DFT results

[r2SCAN+rVV10] bare amorphous HfO2, surface O atom (bonded to H and 2 Hf; 0.5 Å below the adsorbate-free surface's top heavy atom) beside reacted HBr (split into Br (on Hf) and H (on O)), coverage 0.84 per nm² (remark: one small patch, and a learned potential made the glass; other products may be lower): bond length O-H = 0.96 Å, shortest bond length O-Hf = 2.17 Å, longest bond length O-Hf = 2.18 Å